When rhombohedral Ag3Na3Sb2 (R-3m) is calculated with r2SCAN+rVV10, the enthalpy of formation is -0.30 eV atom⁻¹.
When orthorhombic CuRbSe (Cmcm) is calculated with r2SCAN+rVV10, the enthalpy of formation is -0.72 eV atom⁻¹.
We ran r2SCAN+rVV10 on tetragonal holmium thiophosphate (I41/acd) and found that its enthalpy of formation is -1.23 eV atom⁻¹.
When orthorhombic TaK7As4 (Pmn21) is calculated with r2SCAN+rVV10, the enthalpy of formation is -0.63 eV atom⁻¹.
We ran DFT (r2SCAN) on cubic IrFe2Ge (F-43m) and found that its enthalpy of formation is -0.14 eV atom⁻¹.
We ran DFT (r2SCAN) on orthorhombic SnSiO4 (Cmmm) and found that its enthalpy of formation is -2.23 eV atom⁻¹.
When hexagonal Th2Se (P63/mmc) is calculated with DFT (PBE), the enthalpy of formation is -0.75 eV atom⁻¹.
We ran DFT (r2SCAN) on orthorhombic Pb3SrBa3Si (Imm2) and found that its enthalpy of formation is -0.68 eV atom⁻¹.
We ran r2SCAN+rVV10 on rhombohedral Cu2Na2S2Br (R-3m) and found that its enthalpy of formation is -0.95 eV atom⁻¹.
We ran DFT (r2SCAN) on Pb2GaTaO6 (R3) and found that its enthalpy of formation is -2.12 eV atom⁻¹.
When orthorhombic BeOsGe (Fdd2) is calculated with DFT (r2SCAN), the enthalpy of formation is -0.19 eV atom⁻¹.
We ran DFT (r2SCAN) on Ta2Sn (Cmcm) and found that its enthalpy of formation is -0.01 eV atom⁻¹.